Computed values

zirconium tin chloride ZrSn2Cl8 (C2/m, #12) by r2SCAN+rVV10 => nearest neighbours (Zr–Cl) 2.41 Å, nearest neighbours (Sn–Cl) 2.64 Å
BiMnTeO6 (P21/c, #14) by r2SCAN+U => field gradient Vzz (Bi) -14.1 ×10²¹ V/m², field gradient's asymmetry (Bi) 0.21, quadrupole coupling size (Bi) 143 MHz, highest NQR line (Bi) 23.8 MHz, field gradient Vzz (Mn) -3.78 ×10²¹ V/m², field gradient's asymmetry (Mn) 0.66
MgPd3Zn2 (P4/mmm) by r²SCAN => unscreened plasma energy of free electrons 6.76 eV, least unscreened plasma energy over polarisations 6.26 eV, plasmonic quality −ε1/ε2 at 633 nm 0.72, sunlight absorbed by an opaque piece 32 %, daylight through a 10 nm film 38 %, width of hyperbolic range 0.00 eV
lanthanum palladium silicide La3PdSi2 (Pnma, #62) by r²SCAN => magnetisation 0.068 T, spin polarisation at Fermi level 73 %
cesium copper thorium selenide Cs2Cu2ThSe4 (C2/m, #12) by r2SCAN+rVV10 shifted to the HSE06 gap => refractive index at 589 nm (nearly perpendicular to the ab plane) 2.52, refractive index at 589 nm (along b) 2.71, refractive index at 589 nm (at 3° from a) 2.85
Y3Te2S (P-3m1, #164) by r2SCAN+rVV10 => permittivity at 633 nm (ε1) -2.1, permittivity at 633 nm (ε2) 4.8
AmPO4 (P21/c, #14) by r²SCAN => magnetisation 0.95 T
zirconium niobium boride ZrNb2B4 (Immm, #71) by r²SCAN => interband ε2 (0.5 eV) 53, interband ε2 (0.75 eV) 43, interband ε2 (1 eV) 39, interband ε2 (1.25 eV) 32, interband ε2 (1.5 eV) 25, interband ε2 (2 eV) 22
zinc hexafluoroantimonate (P-1, #2) by r2SCAN+rVV10 => elastic constant (C24) 0.5 GPa, elastic constant (C25) -0.9 GPa, elastic constant (C26) 0.3 GPa, elastic constant (C34) 0.2 GPa, elastic constant (C35) -2.4 GPa, elastic constant (C36) 1.1 GPa
gold aluminum telluride AuAl5Te8 (P-42m, #111) by r2SCAN+rVV10 => mean Bader basin volume (Au) 28.7 Å³, mean Bader basin volume (Al) 8.8 Å³, mean Bader basin volume (Te) 44.7 Å³
potassium uranium zirconium selenide K2UZr2Se6 (C2/m, #12) by r2SCAN+rVV10 => states at the Fermi level 0.35 per eV per atom
intermetallic Ta6Rh5Pd (Immm, #71) by r²SCAN => mean Bader charge (Ta) 1.05 e, mean Bader charge (Rh) -1.06 e, mean Bader charge (Pd) -0.98 e
intermetallic Pa2MgIr2 (P4/mbm, #127) by r²SCAN => volume 21.1 Å³/atom
intermetallic TaGaAl (Cmcm, #63) by r²SCAN => states at Fermi level with spin-orbit coupling 0.28 per eV per atom
Pd8AsTe2 (C2/m, #12) by r²SCAN => interband ε2 (0.5 eV) 56, interband ε2 (0.75 eV) 40, interband ε2 (1 eV) 31, interband ε2 (1.25 eV) 26, interband ε2 (1.5 eV) 24, interband ε2 (2 eV) 15
titanium tantalum vanadium oxide TiTaV2O6 (P1, #1) by r2SCAN+U => formation energy -2.79 eV/atom